Computed values

* trigonal platinum dibismuthide [P31m], -1.5% biaxial strain in the (0001) plane: PET-OMat-S (machine-learned potential) E_strain 3.264 meV per atom, half-trace of the in-plane stress tensor (compression negative) -1.288 GPa